DFT results

With r²SCAN+rVV10, we obtain for the band of the bend of CH bonded to three C (mixed with the motion of the slab's own bonds; 10 modes per cell) at the reacting site before the step C-H* + MoO2Cl2 → C-MoO2Cl* + HCl on hydrogen-terminated diamond (111) surface with one H on each surface C (lateral cell size 0.9 nm²) an intensity-weighted ⟨ν̃_harm⟩ of 1251 cm-1 and a harmonic freq. (deuterated, H → D) of 1038 cm-1.
With r²SCAN ΔSCF on HSE06 geometries, we obtain for an N atom (bonded to 3 Ga at 1.84 Å; 0.0 Å from the defect's centre; 1.0 Å into the GaN from the interface at the N face (000-1) of GaN) at an N dangling bond (backed by three Ga) (charge -1; 1.0 Å into the GaN from the interface at the N face (000-1) of GaN) in a stack of SiO$_{2}$/GaN stack with interfaces on the polar GaN faces (remark: atoms' shifts narrowly missed their lab check; one small model of the interface) an E$_{B}$(N 1s) − ⟨E$_{B}$⟩(N 1s inside defect-free GaN) of -1.91 eV.
Calculations on a rearranged form of bare monoclinic HfO2(001), after replacing 5.7 O per nm² by S (lateral cell area of 1.05 nm²) with r²SCAN+rVV10 (remark: a rebuilt layer, which a real surface needn't reach) yield an E$_{HOMO}$ of the slab's top half (vs. vacuum level) of -7.12 eV and a conduction band edge of the slab's upper half on the absolute (vacuum) scale of -4.38 eV.
Calculations on a Ga-for-Hf substitution in monoclinic hafnium zirconium oxide (HfZrO$_{4}$) (Pc) (polar orthorhombic phase, Hf and Zr in alternate (001) planes, charge -2, spin 1/2, about C1 symmetry, nucleus: O with 1 Ga at 1.99 Å and 2 Zr at 2.01 to 2.13 Å, 1.99 Å from the atom with the most spin) with PBEsol on HSE06 geometries (remark: this charge is never the stable one) yield a ¹⁷O A$_{iso}$ of -32.1 MHz, an anisotropic ¹⁷O hyperfine coupling constant b (A∥ = a + 2b) of -4.63 MHz, a nuclear quadrupole coupling constant of ¹⁷O of -2.56 MHz and a site spin magnetisation (Voronoi-cell integration) of 0.036 electrons.
With optB88-vdW//rev-vdW-DF2, we obtain for *CH$_{3}$C(C)C(C)CH$_{2}$ → *CH$_{2}$C(C)C(C)CH$_{2}$ + *H on Ru(0001) predosed with oxygen to 3.9 atoms nm⁻² (simulation cell of 1.02 nm² in the surface plane) (remark: the same calculation in rev-vdW-DF2 missed its lab check on clean surfaces' barriers; the layer rearranges into a higher form than its reference, and a lower one may exist) an energy barrier for the surface reaction from the adsorbed initial state of 1.11 eV, a reverse activation energy relative to the separately adsorbed products of 0.75 eV and a ΔE$_{TS}$ relative to the clean surface (gas-phase reference for both) of 1.01 eV.
With rev-vdW-DF2//r²SCAN+rVV10, we obtain for the reaction N-H* + Hf(NMe2)4 → N-Hf(NMe2)3* + HNMe2 (Hf(NMe2)4 = tetrakis(dimethylamido)hafnium) at a full inhibitor layer of butylamine (bound by BuNH2 → C4H11N*; 1.7 per nm²), less one molecule per cell, on amorphous Si3N4 with 4.3 NH2 and 4.3 NH per nm² (1.16 nm² cell) (remark: not checked against measurements; its edge-sharing tetrahedra may be unusually reactive; one patch of a glass that a learned potential made; the slab has a lower form) an apparent barrier (transition state vs. separated reactants) of -0.85 eV, a ΔE‡ (from the adsorbed state) of 0.35 eV, an inhibitor-induced shift in transition-state energy (inhibited minus uninhibited surface, each at its best site) of -0.21 eV, an adsorbed-product state energy with respect to the isolated reactants of -0.89 eV and a reaction energy including product desorption, relative to the separated reactants of -1.15 eV.
With HSE06 (relaxed in HSE06) + transition-state theory with r²SCAN prefactors, we obtain for an O vacancy in amorphous Ga-Zn oxide (Ga:Zn = 1:2) (156-atom sample no. 3) (remark: a learned potential made the glass; not checked against measurements; corrected for the glass's own relaxation) a log10 of the defect diffusivity in cm²/s, charge +2, 100 °C of -18.3, a log10 of the defect diffusivity in cm²/s, charge +2, 200 °C of -14.7, a log10 of the defect diffusivity in cm²/s, charge +2, 300 °C of -12.3 and a log10 of the defect diffusivity in cm²/s, charge +2, 400 °C of -10.7.
Calculations on a Si monovacancy near the interface between SiO$_{2}$ and Si(110) (1.0 Å into the Si from interface 1, at a site bonded to 1 O + 3 Si, Fermi level at the VBM of Si, against Si) with HISS (remark: one site in one model; includes a wider rearrangement of the stack; not converged with the cell's size; not checked against measurements) yield a ΔH$_{f}$ (q = +2) of 2.05 eV.
Calculations on the gas-phase ion-pair formation e⁻ + Ge(CH2SiMe3)Cl3 → Ge(CH2SiMe3)Cl2⁺ + Cl⁻ + e⁻ with r²SCAN-D4//ωB97X-D3(BJ) (remark: not checked against measurements) yield a minimum energy thermochemically required for the reaction at 0 K of 7.54 eV.
Calculations on the B(OH)$_{2}$⁺ + OH dissociation channel of isolated B(OH)$_{3}$⁺ with ωB97M-V//ωB97X-D3(BJ) (remark: not checked against measurements) yield a ΔE$_{diss}$(0 K) of 1.39 eV.
Calculations on CFO(a) → CF(a) + O(a) on the Mo(110) facet with rev-vdW-DF2 (remark: this method missed its lab check) yield an energy barrier for the surface reaction from the adsorbed initial state of 0.33 eV.
Calculations on F solutes at the asymmetric Σ75 52.2° (3 $\bar{4}$ 0)/(2 $\bar{1}$1 10) interface in fcc Ir (most stable arrangement found, 3.61 solute atoms per nm²) with r²SCAN + Landauer transport (remark: this method missed its lab check on pure metals' clean boundaries; the solute changed the boundary's structure) yield a change in specific resistance relative to the clean grain boundary of 0.137 fΩ m², a specific resistance (resistance × area) of 0.723 fΩ m², an average electron reflection coefficient, incident from the (3 $\bar{4}$ 0) grain of 59.7 %, an average electron reflection coefficient, incident from the (2 $\bar{1}$1 10) grain of 59.1 % and an area-normalized Landauer conductance of 0.8214 ×10¹⁵ S/m².